According to DD-RSH-CAM, rhenium on the silicon site in hexagonal Bi2Si3O9 (P6_3/m) (1 out of 6) has a theoretical HOMO-LUMO gap of 3.977 eV, a net magnetic moment of the simulation cell (spin only) of 1 μB and a max. atomic spin moment m_s of 0.521 μB.